Simulation summary

Calculations on Ru(10-15) with adsorbed NH with rev-vdW-DF2 yield a shortest adsorbate-to-substrate N–Ru bond distance of 2.02 Å and a N-H bond length of the adsorbed species of 1.03 Å.